Crystal & Theory & Remark & Thermochemical threshold E_th(0 K) [eV] \\
\hline
gas-phase dissociative ionization e⁻ + SiMe2Cl → SiMe2 + Cl⁺ + 2 e⁻ & ωB97M-V//ωB97X-D3(BJ) & not checked against measurements & 16.68 \\
the gas-phase dissociative electron attachment e⁻ + TaH2Cl → TaH2⁻ + Cl & CCSD(T)//ωB97X-D3(BJ) & not checked against measurements; a ground state's spin is unsure & 4.19 \\
gas-phase ion-pair formation e⁻ + SiI(NMe2)3 → SiI(NMe2)2⁺ + NMe2⁻ + e⁻ & B2GP-PLYP-D3(BJ)//ωB97X-D3(BJ) & not checked against measurements & 9.30 \\
gas-phase dissociative ionization e⁻ + BMeF → BMe⁺ + F + 2 e⁻ & PBE0-D3(BJ)//ωB97X-D3(BJ) & not checked against measurements & 14.68 \\
gas-phase dissociative electron attachment e⁻ + BMe2(OH) → BMe(OH) + CH3⁻ & B2GP-PLYP-D3(BJ)//ωB97X-D3(BJ) & not checked against measurements & 4.36 \\
gas-phase dissociative electron attachment e⁻ + ZrCl3(NHMe) → ZrCl2(NHMe) + Cl⁻ & ωB97M-V//ωB97X-D3(BJ) & not checked against measurements & 1.40 \\
dissociative ionization of gaseous SnCl2(C2H4) by electron impact to give SnCl2 + C2H4⁺ + 2 e⁻ & ωB97M-V//ωB97X-D3(BJ) & not checked against measurements & 10.57 \\
gas-phase ion-pair dissociation e⁻ + RuHF3 → RuF3⁺ + H⁻ + e⁻ & ωB97M-V//ωB97X-D3(BJ) & not checked against measurements; a ground state's spin is unsure & 12.26 \\
the gas-phase dissociative ionization e⁻ + WF2Cl2 → WFCl2⁺ + F + 2 e⁻ & B2GP-PLYP-D3(BJ)//ωB97X-D3(BJ) & not checked against measurements; a ground state's spin is unsure & 13.24 \\
gas-phase Cl⁺ formation via e⁻ + LuCl → Lu + Cl⁺ + 2e⁻ & r2SCAN-D4//ωB97X-D3(BJ) & not checked against measurements; includes a large, rough spin-orbit shift; an atom's spin-orbit lowering may be too small & 18.51 \\
gas-phase DEA reaction MoO2H + e⁻ → MoO2⁻ + H & CCSD(T)//ωB97X-D3(BJ) & not checked against measurements; some of this molecule's thresholds have a large triples correction & 1.00 \\
gas-phase DEA reaction RhO(OH) + e⁻ → Rh(OH)⁻ + O & B2GP-PLYP-D3(BJ)//ωB97X-D3(BJ) & not checked against measurements; a ground state's spin is unsure & 3.41 \\